## tetragonal BeNH in P4/nmm
r2SCAN+rVV10 results
nearest-neighbour N–H distance: 1.01 angstrom
nearest-neighbour Be–N distance: 1.73 angstrom

## trigonal Y3C2 in P-3m1
r2SCAN+rVV10 results
nearest-neighbour Y–C distance: 2.38 angstrom

## triclinic La11V4O26 in P-1
r2SCAN+U results
nearest-neighbour V–O distance: 1.69 angstrom
nearest-neighbour La–O distance: 2.29 angstrom

## triclinic PdTi2S6 in P-1
r2SCAN+rVV10 results
nearest-neighbour spacing d(S–S): 2.10 angstrom
nearest-neighbour Pd–S distance: 2.32 angstrom
nearest-neighbour Ti–S distance: 2.40 angstrom

## triclinic SbOF3 in P-1
r2SCAN+rVV10 results
nearest-neighbour Sb–F distance: 1.86 angstrom
nearest-neighbour Sb–O distance: 1.90 angstrom

## monoclinic LaMn7O12
r2SCAN+U results
nearest-neighbour Mn–O distance: 1.94 angstrom
nearest-neighbour La–O distance: 2.63 angstrom

## CdI2-type ZrSe2
r2SCAN+rVV10 results
nearest-neighbour Zr–Se distance: 2.69 angstrom

## monoclinic V2O3
r2SCAN+U results
nearest-neighbour V–O distance: 1.94 angstrom

## monoclinic AmBr2F in Cm
r2SCAN+rVV10 results
nearest-neighbour Am–F distance: 2.35 angstrom
nearest-neighbour Br–F distance: 3.05 angstrom

## rhombohedral Mg3CoCl8 in R-3m
r2SCAN+U+rVV10 results
nearest-neighbour Co–Cl distance: 2.46 angstrom
nearest-neighbour Mg–Cl distance: 2.49 angstrom

## trigonal Sc3AsS2 in P-3m1
r2SCAN results
nearest-neighbour Sc–S distance: 2.63 angstrom
nearest-neighbour Sc–As distance: 2.67 angstrom

## rhombohedral Zr2CO in R3m
r2SCAN results
nearest-neighbour Zr–C distance: 2.23 angstrom
nearest-neighbour Zr–O distance: 2.40 angstrom